| Formula | Space group | Method | Result |
|---|---|---|---|
| Li5NbP3 | #44 | r2SCAN | heat of formation -0.77 eV atom⁻¹ |
| Mo2CoAs3 | #71 | r2SCAN+rVV10 | ρ 8.87 g/cc; decomposition energy (negative if stable) 152 meV per atom; atomization energy per atom 4.51 eV atom⁻¹; total DOS at the Fermi energy 0.31 per eV per atom |